First-principles data

1. amorphous-phase InGaZnO4, In atom (with a share of the trapped electrons; neighbours O at 2.09 and 2.35 Å; nearest metal Zn at 2.77 Å; 1.39 Å from the defect) at an O vacancy (charge 0; the missing O was bonded to 2 In and 2 Zn; nearest metals In at 1.4 Å, Zn at 1.8 Å, In at 2.4 Å, Zn at 2.8 Å and In at 3.8 Å): LAK on r2SCAN geometries (remark: such values missed their lab check, which had only other elements; a learned potential made the glass) ¹¹⁵In quadrupole coupling C_Q (eQV_zz/h) -589 MHz, quadrupolar asymmetry parameter η_Q 0.47